Simulation summary

LDA predicts that triclinic MgGaAlSeS2Te (P1) ((001)-plane biaxial strain: -1.6%) has a mean atomic volume of 24.0 Å^3/atom.